Calculated properties

r2SCAN+rVV10 run on NaMoAs [R-3] finished: formation energy = -0.36 eV/atom
r2SCAN+rVV10 run on Ba2ZrTiS6 [Pc] finished: formation energy = -2.05 eV/atom